Calculated properties

At the DFT-PBEsol level, neutral V_La (next to 1 Ge, 2 S and 3 Te) in La8GeTe4S3 (#166) (32-atom host supercell) shows a density of states within about 0.4 eV of the Fermi level of 0.447 states/eV per atom.
According to WC, Na4OBr2 (I4/mmm) has an energy of formation of -1.5 eV/atom.
According to BEEF-vdW, ScZr3Sb2P2 (#8) has a theoretical band gap of 0.0 eV.
At the DFT-PBEsol level, NiCu2Zn3 (#123) shows an energy of formation of -0.2 eV/atom.
At the DFT-PBEsol level, the Y3Sc2AlN6 (010) surface (#12) (t_film = 14.7 Å) shows an ionization energy of 2.9 eV.
According to PBEsol+DMFT, ZrCoZn (#189) has a largest lasting moment of a d shell in the paramagnet of 0.256 μB, a largest instantaneous moment of a d shell of 1.409 μB and a mass enhancement of the quasiparticles of 1.222.
According to DFT-PBEsol, Cd_Ge in monoclinic indium germanate (substituted fraction x = 1/6) has a net spin moment of the cell of 2 μB and a largest spin moment on one atom of 0.515 μB.
At the MS-PBEl level, the (10-10) surface of Mg3Y3PtPd2 (P-62m) (19.0 Å film) shows a density of states within about 0.2 eV of the Fermi level of 0.760 states/eV per atom.